Simulation summary

Within DFT-r2SCAN, cubic Laves phase PuRh2 is found to have a small-sphere absorption in water over the 400–700 nm range of 12 μm²/μm³ and a small-sphere absorption in water over the 700–1350 nm range of 3.2 μm²/μm³.